HSE12s gives ZrCoNi4 (F-43m) (at 2.5 GPa) (remark: doubtful: the run may have ended in a false, metastable or unconverged electronic or spin state) an electronic density of states near the Fermi level (within about 0.2 eV) of 0.409 states/eV per atom, a spin polarization around the Fermi energy of -0.73 % and a highest spin moment of any atom of 1.969 μ_B.
optB88-vdW gives PtAu3 (C2/m) (+1.2% biaxial strain in the (001) plane) an electronic density of states near the Fermi level (within about 0.2 eV) of 0.380 states/eV per atom and a Fermi-surface average of vF of 7.845 10⁵ m/s.
HSE gives SrAg2Sn2 (I4/mmm) an electronic density of states near the Fermi level (within about 0.2 eV) of 0.308 states/eV per atom.
rMS-RPBEl gives BaMoAsO6 (P312) an electronic density of states near the Fermi level (within about 0.2 eV) of 0.083 states/eV per atom, a spin polarization around the Fermi energy of 56.50 % and a highest spin moment of any atom of 0.754 μ_B.
AM05 predicts that TaV2W3C3 (P3m1) (on the lattice of TaNb2W3C3) has an electronic density of states near the Fermi level (within about 0.2 eV) of 0.446 states/eV per atom.
HSE gives BaZn3 (P4/mmm) an electronic density of states near the Fermi level (within about 0.2 eV) of 0.549 states/eV per atom.
WC predicts that MgNiIn (I4mm) (on the lattice of MgPtIn) has an electronic density of states near the Fermi level (within about 0.2 eV) of 0.455 states/eV per atom and a Fermi-surface average of vF of 6.093 10⁵ m/s.
r2SCAN-L predicts that Co2PdSn4 (R-3m) has an electronic density of states near the Fermi level (within about 0.2 eV) of 0.613 states/eV per atom.
r2SCAN+rVV10 gives V4GeSn3 (P-43m) (remark: not the ground state) an electronic density of states near the Fermi level (within about 0.2 eV) of 2.040 states/eV per atom, a spin polarization around the Fermi energy of 29.67 % and a highest spin moment of any atom of 2.393 μ_B.
MS2 gives Mg2NiAu (Fm-3m) an electronic density of states near the Fermi level (within about 0.2 eV) of 0.438 states/eV per atom and a Fermi-surface average of vF of 7.901 10⁵ m/s.
HSE gives BaMg3 (Pmmm) an electronic density of states near the Fermi level (within about 0.2 eV) of 0.672 states/eV per atom.
r2SCAN+SOC gives Ag3CuIn2 (Pm) an electronic density of states near the Fermi level (within about 0.2 eV) of 0.256 states/eV per atom.